RPBE//rev-vdW-DF2 gives H2_ads → 2 H_ads on Ru(0001) (preadsorbed Cp, 2.5 nm⁻²) (lateral cell area: 1.59 nm²) (remark: the clean surface's cell may differ in width; the top lies below the separated reactants or products) a transition-state energy relative to that on the clean surface, both referenced to the gas phase of 0.02 eV.

rev-vdW-DF2 gives the reaction MoH2Cp2* → MoH2(cyclo[CCHCHCHCH])(Cp)* + H* on Mo(110) precovered with 1.7 (Cp) per nm² (lateral cell area: 1.75 nm²) (remark: this method missed its lab check on clean surfaces' barriers; the clean surface's value is doubtful) a transition-state energy relative to that on the clean surface, both referenced to the gas phase of 0.46 eV.